Computed values

[r²SCAN] BeAlB in F-43m: density of states within about 0.2 eV of the Fermi level = 0.017 states/eV per atom
[PBEsol+SOC] VPbO2 in R-3m: density of states within about 0.2 eV of the Fermi level = 0.915 states/eV per atom, largest spin moment on one atom = 1.665 μB, largest orbital moment on one atom, in size = 0.050 μB
[WC] Ti2MoGa in P4/mmm: density of states within about 0.2 eV of the Fermi level = 0.653 states/eV per atom, mean Fermi velocity = 3.593 10⁵ m/s
[r2SCAN+SOC] Au2CuAl in Cmmm, at the lattice parameters of Pd2CuAl: density of states within about 0.2 eV of the Fermi level = 0.246 states/eV per atom, mean Fermi velocity = 10.90 10⁵ m/s